Simulation summary

[transition-state theory on r²SCAN+rVV10 (no better than guessing on published processes)] bare Mo(110) as against amorphous SiO2 with 4.1 × 10¹⁴ OH/cm², initial uptake of tricarbonyl(cycloheptatriene)molybdenum after the inhibitor bis(dimethylamino)dimethylsilane (100 Pa; a full layer wherever it stays), precursor at 10 Pa (remark: this method missed its lab check on sticking probabilities; first steps on ideal surfaces, not a film's selectivity; one patch of a glass that a learned potential made; the slab has a lower form; this approach missed its lab check on selectivity; uptake on Mo(110) is rough; uptake on SiO2 is rough): base-10 logarithm of the uptake rate on Mo(110) relative to SiO2 at 150 °C = 3.4, base-10 logarithm of the uptake rate on Mo(110) relative to SiO2 at 250 °C = 2.4, base-10 logarithm of the uptake rate on Mo(110) relative to SiO2 at 350 °C = 1.7
[r²SCAN] InGaZnO4 (amorphous, quench rate = 3 K/ps), O atom (bonded to 4 In; to 4 In and 1 Zn without the defect; 2.63 Å from the defect) at an O vacancy holding two H (charge 0; as two H on metals; the missing O was bonded to 2 In and 1 Ga; nearest metals Ga at 1.9 Å, In at 2.0 Å, In at 2.5 Å, Zn at 3.1 Å and Ga at 3.4 Å) (remark: such values missed their lab check; a learned potential made the glass): ¹⁷O QCC (C_Q) = 3.04 MHz, electric field gradient asymmetry parameter = 0.58
[ωB97M-V//r²SCAN+rVV10] (111) surface of silicon with one H atop every top-layer Si atom, etch step (*Si)SiCl3 → *SiCl + SiCl2(g) (SiCl2 leaving), 1.15 nm² cell (remark: r2SCAN+rVV10 missed its lab check on desorption): reaction energy including product desorption = 1.80 eV, product desorption energy = 0.30 eV
[r²SCAN+rVV10] Ru(0001) (clean surface), N atom (bonded to 2 C and Hf) of intact adsorbed Hf(NEtMe)4, coverage 0.63 per nm²: bond length d(N-C) = 1.45 angstrom, bond length d(N-Hf) = 2.09 angstrom, z − z(top heavy atom of the adsorbate-free surface) = 4.6 angstrom
[HSE06 (partly with r²SCAN force constants) + T-matrix and Boltzmann transport] zinc-blende Ge0.5Si0.5, Fe_Ge defect, ordered model, charge -1, 1 unpaired electron, no free-carrier scattering (remark: the same calculation in r2SCAN missed its lab check on dopants that give free carriers; leaves out scattering by the defect's spin or reorientation; rough, as its electronic state depends on the k-points; the real, disordered material conducts heat much less well): n_defect for a 10% reduction in κL at room temperature = 5.1e+17 cm^-3, n_defect for a 50% reduction in κL at room temperature = 1.6e+19 cm^-3
[RPBE//rev-vdW-DF2] SiCl3I* → SiCl2I* + Cl* on Ru/Si-terminated RuSi(110) with the CsCl structure (remark: only an estimate, as no saddle converged): transition-state energy relative to the gas-phase reactant = 0.88 eV
[PBE0-D3(BJ)//ωB97X-D3(BJ)] gas-phase DEA channel GaCl2(OCH2CF3) + e⁻ → GaCl2⁻ + OCH2CF3 (remark: not checked against measurements): thermochemical reaction threshold ΔE(0 K) = 0.57 eV
[RPBE-D3//r²SCAN+rVV10] NEt3 adsorbed on 4H-SiC(0001), with one OH on each top Si atom, coverage 1.02 per nm², intact (remark: not checked against measurements; an idealized termination): adsorption energy, negative when adsorption is favourable = -0.53 eV
[r²SCAN] orthorhombic Hf0.5Zr0.5O2 between W(001) electrodes with 6.0 more O per nm², Zr atom (bonded to 7 O at 2.02 to 2.38 Å; 5.5 Å into the orthorhombic Hf0.5Zr0.5O2 from the electrode's outer plane that the polarization points away from) in a stack (remark: one small model of the interface; the stack has a lower, rebuilt form): net atomic charge of Zr from Bader analysis of the ground state = 2.69 e
[r²SCAN] Cl segregated at the Σ5 (310)[001] symmetric tilt grain boundary in fcc Ir, one solute atom per 0.94 nm² (remark: only its sign was checked against measurements): Rice-Wang embrittlement energy per solute atom, signed negative for embrittlers and positive for cohesion enhancers, solute at its lowest-energy site on either fracture surface = -4.83 eV, work of separation with solute minus that without, per area (solute at the most stable site of either fracture surface) = -0.83 J/m2
[r²SCAN ΔSCF on r²SCAN+rVV10 geometries] α-cristobalite SiO2(101) with 4.9 Q³ silanols/nm², C atom (bonded to 2 H, C and In; one of 3 alike) of intact adsorbed InEt3, coverage 0.61 per nm² (remark: not checked against measurements): core-level C 1s binding-energy shift (relative to C bonded to 2 H, C and In in gaseous InEt3) = -0.55 eV, initial-state part of the C 1s shift (relative to C bonded to 2 H, C and In in gaseous InEt3) = -0.04 eV, final-state (screening) part of the C 1s shift (relative to C bonded to 2 H, C and In in gaseous InEt3) = -0.51 eV
[r²SCAN+rVV10] substrate-free Hf0.5Zr0.5O2 film 5 cation layers thick, cut parallel to the (101) plane of the tetragonal P42/nmc crystal, indexed on a 3.6 × 3.6 × 5.2 Å cell, Hf and Zr in alternate planes, with 4 × (O added as a peroxide) on each face per 45 Å² cell (remark: not checked against measurements; it may have no barrier to the lower form; only metastable): mean M–(μ_3-O) bond distance on the face with the lower vacuum energy level = 2.08 angstrom, mean Bader charge on O atoms coordinated by 3 cations on the lower-vacuum-level face = -1.29 e, mean M–(μ_4-O) bond distance on the face with the lower vacuum energy level = 2.21 angstrom, mean Bader charge on O atoms coordinated by 4 cations on the lower-vacuum-level face = -1.34 e, mean bond length of peroxide O bound to 2 cations (at the face with the lower vacuum level) = 2.20 Å, mean Bader charge of peroxide O bound to 2 cations (at the face with the lower vacuum level) = -0.64 e
[r²SCAN] Σ39 (752)[-111] symmetric tilt grain boundary in fcc Al (remark: not checked against measurements): Griffith work of fracture to the crystal's plain, relaxed surfaces = 1.56 J/m2, work of separation of the perfect crystal along the grain boundary planes = 2.22 J/m2
[ωB97X-D3(BJ)] gas-phase proton-transfer reaction SiH(CH3)3 + N2H4 → SiH(CH3)2(NHNH2) + CH4: activation entropy at 298 K and 1 bar relative to the separated reactants on the singlet surface = -151.2 J/(mol K), zero-point energy of the singlet transition state relative to the separated reactants = -6.6 kJ/mol
[r²SCAN+rVV10] amorphous Al2O3 with 7.2 OH per nm², carrying the product of O-H* + RuO4 → O-RuO3(OH)*, reaction RuO3(OH)* + H2 → (RuO3(OH)·H2)* (with its H-H bond parted), 1.11 nm² cell (remark: not checked against measurements; one patch of a glass that a learned potential made; the slab has a lower form): reaction barrier from the adsorbed state = 0.15 eV, energy of the transition state with respect to the separated reactants = 0.04 eV, E(adsorbed products) − E(separated reactants) = -3.64 eV
[rev-vdW-DF2] Cu(hfac)(vtms) adsorbed on Cu(111), hfac: hexafluoroacetylacetonate, vtms: vinyltrimethylsilane, SiC5H12 (remark: this method missed its lab check): surface binding energy of the adsorbate, Eb (negative if bound) = -1.21 eV, formation energy (against Cu(s), CH4(g), SiH4(g), H2O(g), HF(g) and H2(g)) = 11.71 eV
[one-shot HSE06 on r²SCAN+rVV10 orbitals and geometries] a free-standing (100) film of 6 cation layers cut from rutile (P42/mnm) TiO2, bare (remark: not checked against measurements; one-shot gaps come out too wide in this compound; the k-mesh can miss a band edge): χ (mean of both faces) = 4.42 eV, theoretical band gap (counting any surface states) = 4.17 eV
[scalar-relativistic ωB97M-V] fluorine–krypton neutral-atom pair in isolation, lowest electronic state found, relative to the separate atoms (remark: not checked against measurements): V(r = 0.15 Å) = 10738.7 eV, V(r = 0.2 Å) = 6250.1 eV, V(r = 0.25 Å) = 4000.3 eV, V(r = 0.3 Å) = 2636.0 eV, V(r = 0.35 Å) = 1794.2 eV, V(r = 0.4 Å) = 1260.8 eV
[r²SCAN+rVV10//rev-vdW-DF2] the reaction CH3C(CH)NC* → CH3CCH* + CN* on Co/Si-terminated CoSi(100) (remark: not checked against measurements; the slab's lower magnetic state isn't used): ΔE_rxn (species adsorbed separately) = 0.37 eV
[r²SCAN+rVV10] antipolar o-ZrO2 (Pbca) with 6.25% Al cation substitution compensated by 1.56% vacancies on the O sublattice, clamped to the polar phase's (111) plane at +1% biaxial strain, in its own lowest orientation, one quasi-random Zr30Al2O63 cell (remark: not checked against measurements): minimum pseudocubic lattice parameter = 5.067 angstrom, intermediate-length cell edge in the pseudocubic setting = 5.093 angstrom, length of the longest pseudocubic cell edge = 5.258 angstrom
[r²SCAN+rVV10] orthorhombic GeAsSe in Pnna, No. 52, W_i defect (remark: this charge state isn't settled): nearest-neighbour W–Se distance, charge state +4 = 2.41 angstrom, nearest-neighbour W–As distance, charge state +2 = 2.35 angstrom, nearest-neighbour W–As distance, charge state +1 = 2.38 angstrom, nearest-neighbour W–Ge distance, charge state 0 = 2.46 angstrom, nearest-neighbour W–Se distance, charge state -1 = 2.27 angstrom, nearest-neighbour W–Se distance, charge state -2 = 2.29 angstrom
[ωB97M-V/SMD//B3LYP-D4] breaking of the silicon-silicon bond in SiH2(SiH3)-SiH3 (a molecular model of silicon) by the H2F3⁻ ion in water, 3 further explicit waters, etchant at 1 mol/L, associative path (remark: this method missed its lab check): electronic energy of the reactant complex relative to the isolated reactants = -20.8 kJ/mol, ΔEel(separated reactants → TS1, Si–F formation + 2 H transfers) = 11.8 kJ/mol, electronic energy of the intermediate adduct with respect to the isolated reactants = 5.2 kJ/mol, electronic energy of the second transition state relative to the separated reactants (Si-Si breaks and 2 H transfers) = 54.7 kJ/mol, ΔE_elec of the product complex vs. separated reactants = -118.0 kJ/mol
[HISS] Ga dangling bond back-bonded to three N atoms near the HfO2/GaN(0001) interface, 0.7 Å into the GaN from interface 1, the Ga face, (0001), of GaN against HfO2, total charge 0, reaction: Ga• + H2 → Ga-H + H (remark: one path at one site in one model; the released atom ends up bonded, not free; a doubtful saddle; no saddle lies above both ends; not checked against measurements): Ea,fwd = 0.81 eV
[r²SCAN] interstitial Sn atom in organosilicate glass (SiCOH) with 25% CH2 bridges, charge 0, mean over cells (remark: the glass is a bond-switching model): Bader charge of Sn at the highest-energy point of the migration path = 0.57 e, total spin moment at the transition state (TS) of the hop = 0 Bohr magnetons, distance between Sn and the closest neighboring atom in the activated state of migration = 1.91 angstrom, strain energy of the glass at the transition state of migration = 2.98 eV
[B3LYP-D4/C-PCM] the second transition state in the aqueous cleavage of the Ga-N bond of Ga(OH)2(H2O)-NHGa(OH)2(H2O) (a cluster model of GaN) by oxalic acid, 3 further explicit waters, etchant at 1 mol/L, a path on which the metal first binds the new group; at this point: Ga-O forms: Ga–N distance to the leaving group = 1.949 angstrom, imaginary frequency (absolute value) = 51 cm^-1, Ga-O distance (forming bond) = 3.079 angstrom, attack angle relative to the bond to the leaving group = 65 °
[B2GP-PLYP-D3(BJ)//ωB97X-D3(BJ)] the gas-phase ion-pair formation e⁻ + SnH3(NH2) → SnH2(NH2)⁺ + H⁻ + e⁻ (remark: not checked against measurements): thermochemical reaction threshold ΔE(0 K) = 9.37 eV
[LAK on r²SCAN geometries] amorphous In-Ga-Zn-O (In:Ga:Zn = 2:1:3), Zn atom (neighbours O at 1.90, 1.98 and 1.98 Å; H at 1.76 Å; nearest metal Zn at 2.99 Å; 1.76 Å from the defect) at an O vacancy holding one H (charge -1; as H on metal; the missing O was bonded to 2 In and 2 Zn; nearest metals Zn at 1.9 Å, In at 1.9 Å, Zn at 2.3 Å, In at 2.6 Å and Zn at 3.7 Å) (remark: such values missed their lab check; a learned potential made the glass; it may ionize in a larger cell; metals trap two of the electrons, and in HSE06 such forms are almost never as stable as charge +1): ⁶⁷Zn quadrupolar coupling constant C_Q = 24.2 MHz, electric field gradient asymmetry parameter = 0.82
[ωB97M-V//ωB97X-D3(BJ)] product complex (PC) for the ligand exchange NbI5(g) + Al(CH3)3(g) → Nb(CH3)I4(g) + Al(CH3)2I(g), singlet (remark: not checked against measurements): ΔH_298 with respect to the isolated reactants = -112.0 kJ/mol
[optB88-vdW//r²SCAN+rVV10] bare W(110), reaction MoOCl4 → MoOCl3* + Cl* at a full inhibitor layer of ethanol (bound by EtOH → C2H5O* + ½ H2; 6.7 per nm²), 1.48 nm² cell (remark: not checked against measurements; includes a rearrangement of the surface): E(adsorbed products) − E(separated reactants) = -2.04 eV
[PBE0-D3(BJ) on r²SCAN+rVV10 geometries] amorphous hydrogenated silicon carbonitride (a-SiCN:H) containing 39 at.% hydrogen (Si36N22C28H54 model), reaction Si-CH3 + H2O → Si-OH + CH4 of one molecule with one Si-CH3 bond, at one 1.85 Å bond picked for a low product, with the attacked Si bonded to 2 N and 2 C, and the leaving C to 3 H and 1 Si at angles of 108°, 110° and 114° to the bond (remark: barely checked against measurements; the glass is a bond-switching model; probably about 0.2 eV too low, to judge by coupled cluster on molecules): ΔE‡ (relative to the separated gas molecule and glass) = 2.58 eV, reaction barrier measured from the molecule's most stable state beside the bond = 2.98 eV
[r²SCAN+rVV10] amorphous hydrogenated silicon carbonitride (a-SiCN:H) containing 21 at.% hydrogen (Si46N32C26H28 model), reaction Si-N + H2O → Si-OH + H-N of one molecule with one Si-N bond, at one 1.81 Å bond picked as typical, with the attacked Si bonded to 3 N and 1 C, and the leaving N to 3 Si at angles of 113° and 121° to the bond, with the molecule beside it, before it reacts (remark: the glass is a bond-switching model; other bonds change too): net atomic charge on the attacked Si (Bader) = 3.02 e, leaving N Bader charge = -2.28 e, Bader charge q of the O from the incoming molecule = -1.29 e, AIM charge on the hydrogen atom being transferred = 0.60 e
[ωB97X-D3(BJ)] transition state for the gas-phase abstraction reaction WO2Cl2 + SiH3 → WO2Cl + SiH3Cl, doublet path: W···Cl separation in the bond undergoing cleavage = 2.47 angstrom, Mayer bond order (MBO) of the W–Cl bond being broken = 0.53, Si-Cl distance (forming bond) = 2.28 angstrom, Mayer bond order of the developing silicon–chlorine bond = 0.71